PBE run on Mg2SnSiN4 (I-4), neutral Si interstitial, 32-atom cell, from the pure elements (remark: doubtful: it includes the strain energy of another functional's geometry) finished: formation energy = 5.1 eV